Computed values

At the PET-OMAD-S (machine-learned potential) level, InTeTl [No. 36] shows a mixing energy relative to In2Te and Tl2Te in the P63/mmc structure of 0.409 meV atom⁻¹. At the HSE06 hybrid DFT level, a sheet of MnPdO4 [C2/m] (1 layer) (remark: not the ground state) shows a calculated band gap of 3.18 eV.